compound, system, functional, remark, result
monoclinic P21/c ZrO2 with 3.12% Ge substitution on the cation sublattice and 3.12% uncompensated vacancies on the O sublattice, "stress-free, one quasi-random Zr31GeO62 cell", DFT (LDA), not checked against measurements, computed bandgap energy (counting any defect levels) 1.12 eV
polar o-Hf0.5Zr0.5O2 with 6.25% of the cations replaced by Ga and 1.56% of the O sites left vacant as compensation, "(001) film at -2% biaxial strain, one quasi-random Hf15Zr15Ga2O63 cell, uniform polarization reversal with the polar and spacer layers swapping roles", HSE06 on r2SCAN+rVV10 geometries, -, computed bandgap energy (at the transition state) 5.18 eV
"monoclinic HfO2 (P21/c), 25% Zr on cation sites, with adjacent dopant planes stacked along the polar phase's c axis", "stress-free, Hf24Zr8O64 cell", DFT (LDA), -, computed bandgap energy (counting any defect levels) 3.80 eV
rutile-type TiO2, "(101) film at +3% biaxial strain, space group P1", r2SCAN+rVV10, not checked against measurements, computed bandgap energy 2.32 eV
rs-AlN with 16.7 cation% Ga, "stress-free, one quasi-random Al40Ga8N48 cell", HSE06 on r2SCAN+rVV10 geometries, this method missed its lab check, computed bandgap energy (counting any defect levels) 4.92 eV
5-layer stack of WS2 in AbA CaC AbA BcB CaC stacking, "sites lettered from the bottom, anions in capitals", optB86b-vdW, not checked against measurements, computed bandgap energy 1.09 eV
hexagonal wurtzite Al0.75Sc0.25N having Be on 6.25% of its cation sites and compensating vacancies on 2.08% of its N sites, "stress-free, one quasi-random Al33Sc12Be3N47 cell", DFT (LDA), the same calculation in HSE06 missed its lab check, computed bandgap energy (counting any defect levels) 2.16 eV
"sphalerite-type GaN with Li and Zr occupying 2.08% and 4.17% of the cation sublattice, respectively", "stress-free, one quasi-random Ga45Zr2LiN48 cell", DFT (r2SCAN), the same calculation in HSE06 missed its lab check, computed bandgap energy (counting any defect levels) 1.77 eV
"Pca2_1 ZrO2:(Gd,Sc) with 6.25% Gd and 6.25% Sc on the cation sublattice and 3.12% charge-compensating V_O on the O sublattice", "stress-free, one quasi-random Zr28Gd2Sc2O62 cell", hybrid DFT (HSE06), not checked against measurements; a more distorted form of the stress-free polar phase is lower; 4f levels left out, computed bandgap energy (counting any defect levels) 5.11 eV
"B-doped wurtzite AlN with B on 25% of cation sites, filling adjacent (0001) planes one after another", "stress-free, Al36B12N48 cell", hybrid DFT (HSE06), this method missed its lab check, computed bandgap energy (counting any defect levels) 4.77 eV
polar orthorhombic (Pca21) HfO2 with Ce on 6.25% of the cation sites, "(111) film at +1% biaxial strain, one quasi-random Hf30Ce2O64 cell", HSE06 on r2SCAN+rVV10 geometries, not checked against measurements, computed bandgap energy (counting any defect levels) 3.96 eV
polar o-HfO2 with 6.25% of the cations replaced by Yb and 1.56% of the O sites left vacant as compensation, "stress-free, one quasi-random Hf30Yb2O63 cell, uniform polarization reversal with the polar and spacer layers swapping roles", HSE06 on r2SCAN+rVV10 geometries, another path to the same state is lower; 4f levels left out, computed bandgap energy (at the transition state) 5.17 eV
"orthorhombic antipolar HfO2 (space group No. 61, Pbca) containing lead on 6.25% of its cation sites and charge-balancing oxygen vacancies on 3.12% of its O sites", "stress-free, one quasi-random Hf30Pb2O62 cell", DFT (r2SCAN), not checked against measurements, computed bandgap energy (counting any defect levels) 3.41 eV
"TiO2 (rutile phase, 8-f.u. supercell, 1 Ti replaced with Si)", "(110) film at +2% biaxial strain, space group C2", DD-PBE0 on r2SCAN+rVV10 geometries, not checked against measurements; for one orientation of the dopants, computed bandgap energy 3.12 eV
"TiO2:Y (rutile, 2 Y_Ti + 1 V_O in 12 f.u.)", "lowest arrangement found, stress-free, space group P1", DD-PBE0 on r2SCAN+rVV10 geometries, not checked against measurements; the rutile cell can't hold a distortion that may lower it, computed bandgap energy 3.61 eV
"sphalerite-type AlN with Ca and Ta occupying 25% and 12.5% of the cation sublattice, respectively", "stress-free, one quasi-random Al30Ca12Ta6N48 cell", HSE06 on r2SCAN+rVV10 geometries, this method missed its lab check, computed bandgap energy (counting any defect levels) 2.62 eV
wurtzite GaN doped with 8.33% La on the cation sites, "(0001) film at -3% biaxial strain, one quasi-random Ga44La4N48 cell", HSE06 on r2SCAN+rVV10 geometries, this method missed its lab check, computed bandgap energy (counting any defect levels) 2.90 eV
Pca2₁ Hf0.5Zr0.5O2 with 6.25% Te on the cation sites, "stress-free, one quasi-random Hf15Zr15Te2O64 cell", HSE06 on r2SCAN+rVV10 geometries, not checked against measurements, computed bandgap energy (counting any defect levels) 4.55 eV
"In-doped layered hexagonal Al0.75Sc0.25N (12.5% of cation sites, layers held flat)", "stress-free, one quasi-random Al30Sc12In6N48 cell", HSE06 on r2SCAN+rVV10 geometries, this method missed its lab check, computed bandgap energy (counting any defect levels) 3.20 eV
8-formula-unit CaTiO3 perovskite supercell with 1 Y substituted for Ca and 1 Al for Ti, "one quasi-random cell, stress-free, space group P1", DD-PBE0 on r2SCAN+rVV10 geometries, not checked against measurements, computed bandgap energy 4.04 eV
"Gd-doped m-HfO2 (P21/c), 6.25 cat% Gd, with 1.56% compensating O vacancies", "clamped to the polar phase's (001) plane at -3% biaxial strain, in its own lowest orientation, one quasi-random Hf30Gd2O63 cell", DFT (LDA), not checked against measurements; 4f levels left out, computed bandgap energy (counting any defect levels) 3.67 eV
180° wall between polar domains on the (11-20) plane of wurtzite ZnO, "the armchair inversion boundary, at +2% biaxial strain across the polar axis", r2SCAN+rVV10, not checked against measurements; small changes of the gap are unreliable, "computed bandgap energy (of a single domain, on the supercell's k-mesh) 1.23 eV; computed bandgap energy (with the walls, on the supercell's k-mesh) 1.23 eV; upward shift of the valence band top from its single-domain position 0.02 eV; Ec − Ec(single domain) 0.02 eV"
Pca2₁ ZrO2 with 6.25% Si on the cation sites, "(001) film at -1% biaxial strain, one quasi-random Zr30Si2O64 cell, uniform polarization reversal with the polar and spacer layers swapping roles", HSE06 on r2SCAN+rVV10 geometries, -, computed bandgap energy (at the transition state) 5.48 eV
"orthorhombic antipolar ZrO2 (space group No. 61, Pbca) containing strontium on 3.12% of its cation sites and charge-balancing oxygen vacancies on 1.56% of its O sites", "clamped to the polar phase's (001) plane at +3% biaxial strain, in its own lowest orientation, one quasi-random Zr31SrO63 cell", r2SCAN+rVV10, not checked against measurements, computed bandgap energy (counting any defect levels) 4.16 eV
"Pca2_1 ZrO2:(Y,Ga) with 6.25% Y and 6.25% Ga on the cation sublattice and 3.12% charge-compensating V_O on the O sublattice", "stress-free, one quasi-random Zr28Y2Ga2O62 cell", HSE06 on r2SCAN+rVV10 geometries, not checked against measurements, computed bandgap energy (counting any defect levels) 5.13 eV
P21/c HfO2 with 6.25% of the cations replaced by Si and 6.25% by Ce, "stress-free, one quasi-random Hf28Si2Ce2O64 cell", hybrid DFT (HSE06), not checked against measurements, computed bandgap energy (counting any defect levels) 4.12 eV
monoclinic (P21/c) HfO2 with Al on 6.25% of the cation sites and F on 3.12% of the anion sites, "stress-free, one quasi-random Hf30Al2O62F2 cell", DFT (LDA), not checked against measurements, computed bandgap energy (counting any defect levels) 3.90 eV
Cr-doped tetragonal (P42/nmc) HfO2 with Cr on 18.8% of cation sites and compensating vacancies on 4.69% of O sites, "stress-free, one quasi-random Hf26Cr6O61 cell", hybrid DFT (HSE06), "not checked against measurements; the tetragonal cell is distorted, and is tetragonal only on average", computed bandgap energy (counting any defect levels) 3.84 eV
wurtzite ZnO doped with 25% Mg on the cation sites, "stress-free, one quasi-random Zn36Mg12O48 cell, lowest unconstrained path found for polarization reversal in 48 formula units", HSE06 on r2SCAN+rVV10 geometries, -, computed bandgap energy (at the transition state) 3.17 eV
polar orthorhombic (Pca21) HfO2 with Be on 6.25% of the cation sites and compensating vacancies on 3.12% of the O sites, "stress-free, one quasi-random Hf30Be2O62 cell", r2SCAN+rVV10, not checked against measurements, computed bandgap energy (counting any defect levels) 4.58 eV
"tetragonal (P42/nmc) ZrO2 co-doped with Gd on 12.5% and Si on 6.25% of the cation sites, with compensating vacancies on 3.12% of the O sites", "stress-free, one quasi-random Zr26Gd4Si2O62 cell", HSE06 on r2SCAN+rVV10 geometries, "not checked against measurements; the tetragonal cell is distorted, and is tetragonal only on average; 4f levels left out", computed bandgap energy (counting any defect levels) 5.34 eV
perovskite compound BaZrO3, "(110) film at -2% biaxial strain, space group Imma", DD-PBE0 on r2SCAN+rVV10 geometries, not checked against measurements, computed bandgap energy 5.11 eV